Calculated properties

We ran DFT (r2SCAN) on monoclinic GeSiO<sub>4</sub> (Cc) and found that its theoretical band gap is 5.33 eV.

We ran HSE06+D3 on monoclinic InAlGaSe<sub>3</sub> (Cm) and found that its mixing energy relative to InGa<sub>2</sub>Se<sub>3</sub> and InAl<sub>2</sub>Se<sub>3</sub> in the C2/m structure is -3.390 meV per atom.

We ran PBEsol+DMFT on monoclinic lead cobalt tungstate (C2/m) (remark: not the ground state) and found that its max. long-lived d moment (PM state) is 2.850 μ_B and its max. d-shell μ<sub>inst</sub> is 2.883 μ_B.

We ran DFT (r2SCAN) on the (010) surface of Ga3AlAs2Sb2 (Cm) (6.3 Å film) and found that its ionisation energy is 5.09 eV.

We ran MACE-MPA-0 (machine-learned potential) on a neutral vacancy on the Co sublattice (next to 6 Co and 6 Pd) in hexagonal Co<sub>2</sub>Pd (P-62m) (36-site supercell, μ_Pd at the Pd-rich limit) and found that its E<sub>f</sub> is 1.59 eV.

When a neutral Ni vacancy (10-fold site) in YFe4Ni8 (C2/m) (26-atom cell, from the pure elements) is calculated with PET-OMat-S (machine-learned potential), the E<sub>f</sub> is 1.44 eV.

We ran vdW-DF2 on tetragonal Ba<sub>2</sub>AuSb (P4/mmm) and found that its N(E) within ~0.4 eV of E<sub>F</sub> is 0.398 states/eV per atom.

When MgY2ScC (P4/mmm) is calculated with TM, the N(E) within ~0.4 eV of E<sub>F</sub> is 0.918 states/eV per atom.

We ran hybrid DFT (HSE06) on a neutral Ru-on-Sn antisite defect in tetragonal TiRuIrSn (I-4m2) (vs. pure elements, 32 atoms/cell) (remark: doubtful: it includes the strain energy of another functional's geometry) and found that its E<sub>f</sub> is 1.44 eV.

We ran DFT-PBEsol on a Zn atom occupying an In lattice site (4-fold site) in cubic CaIn<sub>5</sub>O<sub>8</sub> (F-43m) (1 out of 20) (remark: doubtful) and found that its substitutional energy is -0.51 eV.

When a (100)-oriented tetragonal HfCuGe<sub>2</sub> surface (P4/nmm) (7.5 Å thick) is calculated with hybrid DFT (HSE06) (remark: doubtful: it includes the strain energy of another functional's geometry), the γ<sub>surf</sub> is 1.85 J m⁻².

We ran DFT-PBEsol on HgZn5S4Se2 (P1) and found that its lattice parameter a is 3.883 angstrom, its b-axis length is 6.419 angstrom and its lattice constant c is 10.38 angstrom.

When the (100) surface of V8Au (I4/mmm) (17.7 Å film) is calculated with r2SCAN+SOC (remark: doubtful: a missing or small moment may come from starting with too little spin, or none), the workfunction is 3.92 eV.

When a (0001)-oriented hexagonal Mg<sub>2</sub>PtAl surface (P6<sub>3</sub>/mmc) (12.9 Å thick) is calculated with hybrid DFT (HSE06) (remark: doubtful: it includes the strain energy of another functional's geometry), the γ<sub>surf</sub> is 0.84 J m⁻².

When rhombohedral Sc<sub>4</sub>RhNi<sub>2</sub> (R-3m) is calculated with SevenNet-l3i5 (machine-learned potential), the single-crystal elastic constant C44 is 34.23 GPa, the Poisson's ratio ν<sub>H</sub> in the Hill approximation is 0.394, the polycrystalline longitudinal sound velocity is 4.813 km s⁻¹, the S-wave velocity of the polycrystalline material is 2.012 km s⁻¹ and the Θ<sub>D</sub> (elastic) is 256.4 K.

We ran DFT (LDA) on scheelite-type strontium molybdate (I4<sub>1</sub>/a) and found that its theoretical widest gap in the density of states around E<sub>F</sub> is 3.704 eV and its theoretical gap between the highest occupied and lowest unoccupied levels is 3.704 eV.

When TiNiCuAl (F-43m) is calculated with hybrid DFT (HSE06), the theoretical band gap is 0.00 eV.

When monoclinic SrYLuF<sub>8</sub> (C2) is calculated with DD-PBE0, the optical transition energy (median) is 18.03 eV.

We ran vdW-DF-C09 on a neutral Pt interstitial in V2Pt3Se5Te5 (P1) (30-atom cell, from the pure elements) (remark: doubtful: it includes the strain energy of another functional's geometry) and found that its E<sub>f</sub> is 0.98 eV.

When a Mo atom occupying a Si lattice site in monoclinic BaSiP<sub>2</sub>O<sub>8</sub> (C2/m) (1 out of 4) is calculated with PBEsol+SOC, the total spin moment per cell is 1.99 μ_B, the largest single-site spin moment (m<sub>max</sub>) is 1.618 μ_B and the largest orbital moment magnitude on any atom is 0.046 μ_B.

We ran vdW-DF3-opt1 on an As atom occupying a Te lattice site (site 2 of 7) in monoclinic Cd<sub>2</sub>Hg<sub>2</sub>Zn<sub>3</sub>Te<sub>7</sub> (Cm) (1 out of 21) (remark: doubtful: it includes the strain energy of another functional's geometry) and found that its substitutional energy is 0.95 eV.

We ran DFT (r2SCAN) on a neutral vacancy on the S sublattice (site 3 of 3) in monoclinic Zr<sub>4</sub>NiS<sub>8</sub> (C2/m) (26-atom supercell) and found that its N(E) within ~0.4 eV of E<sub>F</sub> is 0.402 states/eV per atom.

We ran DFT (r2SCAN) on a neutral vacancy on the Ta sublattice in tetragonal Ta<sub>2</sub>VPd<sub>9</sub> (P4/mmm) (24-atom supercell) (remark: not the ground state; doubtful: the average over energy may be far from the value at the Fermi level itself, and can even change the other way) and found that its N(E) within ~0.4 eV of E<sub>F</sub> is 0.449 states/eV per atom.

When a neutral vacancy on the S sublattice (next to 2 Cd and 4 Mg) in orthorhombic Mg<sub>2</sub>Cd<sub>2</sub>S<sub>3</sub>Te (Cmmm) (32-atom supercell) is calculated with DFT (r2SCAN), the N(E) within ~0.4 eV of E<sub>F</sub> is 0.105 states/eV per atom.

We ran HSE12 on monoclinic CoCu<sub>5</sub> (Pm) and found that its theoretical band gap is 0.00 eV.

When a 2D sheet of monoclinic zinc molybdate (C2/c) (1L) is calculated with hybrid DFT (HSE06), the theoretical direct gap E<sub>g</sub>,dir is 4.655 eV. In experiments on bulk ZnMoO4 (wolframite, P2/c), the band gap is 3.22 eV.

We ran optB88-vdW on an Ag atom occupying a Nb lattice site in hexagonal NbAu<sub>2</sub> (P6/mmm) (1 out of 9) (remark: doubtful: it includes the strain energy of another functional's geometry) and found that its substitutional energy is 1.26 eV.

When a (010)-oriented orthorhombic In<sub>2</sub>Ga<sub>3</sub>PAs<sub>4</sub> surface (Imm2) (10.2 Å thick) is calculated with hybrid DFT (HSE06), the γ<sub>surf</sub> is 0.64 J m⁻².

When a neutral vacancy on the Ga sublattice in tetragonal BaAu<sub>2</sub>GaSi (P4/nmm) (30-atom supercell) is calculated with OFR2, the N(E) within ~0.4 eV of E<sub>F</sub> is 0.537 states/eV per atom.

We ran SevenNet-l3i5 (machine-learned potential) on a Cd atom occupying a Zn lattice site in monoclinic ZnTiSiO<sub>5</sub> (Cc) (1 out of 4) and found that its substitutional energy is 0.60 eV.

We ran DFT-PBEsol on orthorhombic Sr<sub>2</sub>BeP<sub>2</sub> (Cmc2<sub>1</sub>) and found that its Θ<sub>D</sub> (elastic) is 338.5 K.

When orthorhombic Co<sub>3</sub>Si (Cmcm) is calculated with hybrid DFT (HSE06) (remark: doubtful: the cells may be in different spin or electronic states, so their differences needn't come from the stated change), the magnetic moment is 1.03 μ_B/atom.